{"formula": "amorphous HfO2 with 6.7 OH per nm²", "case": "surface Hf atom (bonded to 6 O, and to N of the adsorbate; 3.2 Å below the adsorbate-free surface's top heavy atom) beside intact adsorbed SiH3(NEt2), coverage 0.84 per nm²", "xc": "HSE06 ΔSCF on r2SCAN+rVV10 geometries", "remark": "its lab check passed, but had no case like this; one small patch, and a learned potential made the glass; its calibration, in a metal, may not carry over; less sure for a transition metal in a compound", "core-level Hf 4f7/2 binding energy (from the vacuum level of the adsorbate-free surface, calibrated to one measured line) [eV]": 20.84}
{"formula": "indiffusion of atomic fluorine at the silicon/titanium-terminated TiSi(210) surface", "case": "axes b < c < a, the most weakly bound atom of an adsorbed layer of 5.1 F atoms/nm² (5 per cell), with the others left on the surface, from its most stable site on the surface to that up to 2.15 Å deep", "xc": "r2SCAN+rVV10 on rescaled rev-vdW-DF2 geometries", "remark": "not checked against measurements", "overall barrier (without zero-point energy) [eV]": 2.18}